Simulation summary

crystal  symmetry  case  theory  net magnetic moment μ [μB per atom]
PrNi2Si3  P6/mmm  -  GGA-PBEsol  0.36
Co5Ge2Si3  P4/mmm  at 4 GPa  r²SCAN  0.39